r2SCAN+rVV10 on rescaled r2SCAN geometries predicts that the V_Al–B complex in ruthenium aluminide [Pm-3m, No. 221] (B adjacent to 8 Ru and 6 Al, including the cost of creating the vacancy, alpha-rhombohedral boron as B source, elemental reservoir for the removed Al) (remark: not checked against measurements) has an energy of solution ΔE_sol (ZPE not included) of 2.19 eV.
LC-ωPBE-D3(BJ)/SMD//B3LYP-D4 with no outer waters predicts that the aqueous conversion of [La(H2PO4)(H2O)8]²⁺ (tricapped trigonal prismatic, singlet, ligand bound by 1 phosphoryl O, protonated at phosphoryl O ×2) to [La(H2PO4)(H2O)8]²⁺ (tricapped trigonal prismatic, singlet, ligand bound by 1 phosphoryl OH, protonated at coordinated phosphoryl O and phosphoryl O) (ligand, in any protonation state: phosphate) (remark: not checked against measurements) has a ΔG°(25 °C) of 14.0 kJ mol⁻¹.
DFT-HSE06 predicts that one F atom replacing one O atom in a-Ga2O3 (in place of an O atom that had three Ga neighbors at 1.82, 1.91 and 1.95 Å, Fermi level at the bottom of the conduction band, with 1/2 F2 and 1/2 O2 as references) (remark: a learned potential made the glass; not checked against measurements; one site in one model; the ion has left its site, so it's more like an interstitial near a neutral vacancy) has an E^f (q = -1) of 0.56 eV.
optB88-vdW//r2SCAN+rVV10 gives the reaction Ru(EtCp)2 → C14H17Ru* + H* (by C-H scission; Ru(EtCp)2 = bis(ethylcyclopentadienyl)ruthenium) at a full inhibitor layer of butanethiol (bound by BuSH → C4H9S* + ½ H2; 5.9 per nm²) on clean molybdenum (110) surface (supercell area of 1.54 nm²) (remark: not checked against measurements; from a constrained structure, not a true saddle; the inhibitors move aside, over an unknown barrier) a transition-state energy relative to the separated reactants of 4.26 eV, an energy barrier with respect to the adsorbed state of 4.91 eV and a ΔE_TS, inhibited minus uninhibited surface, each at its best site of 6.74 eV.
rev-vdW-DF2//r2SCAN+rVV10 predicts that the reaction Si3H8(g) + H* → Si2H5* + SiH4(g) (exchange with a surface group; the molecule's Si atom gives one of its own H atoms to the leaving group, and takes the surface's) at a surface Si atom on H-covered Si(001)-2×1 (surface supercell of 2.36 nm²) (remark: not checked against measurements) has an activation energy with respect to the adsorbed reactant of 1.55 eV, a transition-state energy relative to the separated reactants of 1.10 eV, an E_b,rev referenced to the adsorbed products of 1.66 eV and a maximum uphill energy along the full pathway through desorption, from any state to any later one of 1.55 eV.
binary-encounter-Bethe (BEB) theory on Hartree-Fock orbitals with an ωB97M-V threshold gives gaseous Ge(OH)(acac) (name: (acetylacetonato)(hydroxo)germanium) (remark: not checked against measurements) an electron-impact TICS at 70 eV of 18.1 Å², an electron-impact TICS at 100 eV of 18.0 Å², an electron-impact TICS at 200 eV of 14.7 Å², an electron-impact TICS at 500 eV of 8.86 Å² and an electron-impact TICS at 1000 eV of 5.43 Å².
r2SCAN+rVV10 predicts that the reaction Al* + 3 F* + 3 Hhfac(g) → Al vacancy + Al(hfac)3(g) + 3 HF(g) at a top Al atom (originally bonded to 3 O and 3 F) on fluorinated α-Al2O3(0001), with 15.3 F per nm² (1.37 nm² cell) (remark: this method missed its lab check on which materials etch) has an overall reaction energy per atom removed of 3.31 eV.
ωB97M-V//r2SCAN+rVV10 gives SiF4 on the bare (110) surface of rutile TiO2 (coverage 0.87 per nm², reacted: split into SiF3 (on O and Ti) and F (on Ti), 1 Si-F bond opened) (remark: not checked against measurements; depends on the slab's thickness; other products may be lower) a ΔE_ads, reactive, from the gas phase (exothermic < 0) of -1.71 eV.
r2SCAN+rVV10 gives the etch step *Rh + *O → RhO(g) (the Rh is an adatom, and takes O from the terrace) on Rh(111) with 1.0 O per nm² on its terrace (0.99 nm² cell) (remark: not checked against measurements; its electronic state is in doubt; r2SCAN+rVV10's magnetism here may be an artefact) an E_a of 0.34 eV and a reverse barrier height referenced to the adsorbed products of 0.15 eV.
rev-vdW-DF2 predicts that the band of the rock of NH2 bonded to Si (one mode per cell) at the reacting site after the step N-H* + SiMe2(NMe2)2 → N-SiMe2(NMe2)* + HNMe2 on (0001) surface of β-Si3N4 bearing 6.0 NH2 and 6.0 NH per square nanometer (simulation cell of 1.5 nm²) (remark: not checked against measurements; the product may have lower forms) has an I_IR per cell (E ⊥ surface) of 13 km/mol.
LC-ωPBE-D3(BJ)/SMD//B3LYP-D4 predicts that aqueous-phase scission of the indium–arsenic bond in InCl2(H2O)-AsH2 (a molecular model for InAs) by HBr (3 more waters included explicitly, 1 mol dm⁻³ etchant with its components already associated, metal first takes up the new ligand) (remark: this method missed its lab check; the change with temperature is unreliable; the metal has fewer neighbors than in many solids, so may react far more easily than its film; the metal may hold too few waters; ωB97M-V's barriers on metals are below measured ones) has a log10 k (Eyring, per bond, k in s⁻¹, 80 °C, 1 M preassociated etchant) of 7.0.
r2SCAN+rVV10//rev-vdW-DF2 predicts that the elementary step *N2H4 → 2 *NH2 on Ru(0001) in the presence of 5.9 preadsorbed NH species per nm² (A = 1.02 nm²) (remark: not checked against measurements; the layer rearranges into a lower form than its reference) has an energy change of the surface reaction, each species adsorbed on its own of -1.92 eV.